Calculated properties

When Ta2Ni2Sn (Cmmm) is calculated with HISS, the ΘD (elastic) is 329.3 K.
When Zr₃NbN₂ (Amm2) is calculated with WC, the near-Fermi-level density of states (DOS, window half-width ≈ 0.2 eV) is 0.436 states/eV per atom.